Simulation summary

TASK gives an In dangling bond (backed by two P and one O) with Si in place of the In near the interface of Al2O3 on In-terminated InP(001) (0.4 Å into the InP from interface 1, the upper cation-terminated (001) face of InP against Al2O3) (remark: one site in one model; the same calculation in HSE06 missed its lab check) a +1/0 CTL relative to the InP VBM of 0.90 eV.
HISS predicts that interstitial H close to the interface of HfO$_{2}$ on the In-terminated (001) surface of InP (0.5 Å into the amorphous HfO2 from interface 2, the lower cation-terminated (001) face of InP against HfO2, bonded to 1 H at charge +1, bonded to 1 Hf + 1 In at charge -1) (remark: one site in one model; one charge is only metastable; the defect moves or rebonds away from this site; a charge may be bound only by the small cell; the same calculation in HSE06 missed its lab check) has a +1/0 CTL relative to the InP VBM of 2.18 eV.